| formula | symmetry | theory | result |
|---|---|---|---|
| Ca2Ru2BP2 | C2/m | r2SCAN | permittivity at 633 nm (ε1) 6.6; permittivity at 633 nm (ε2) 11 |
| Sn2(SO4)F2·H2O | P21/c | r²SCAN+rVV10 | shear modulus 15.7 GPa; Young's modulus 39.2 GPa; Poisson ratio 0.25; density 4.14 g/cm³; hydrostatic bulk modulus 24.7 GPa; universal anisotropy index 0.82 |
| BiF4 | I41/amd | r2SCAN | states at the Fermi level 0.12 per eV per atom |
| CsCl-type TiRe | - | r2SCAN | unscreened plasma energy of free electrons 7.77 eV; lowest plasmon 13.69 eV; sunlight absorbed by an opaque piece 36 %; daylight through a 10 nm film 28 %; mean interband ε2 from 800 to 2500 nm 25 |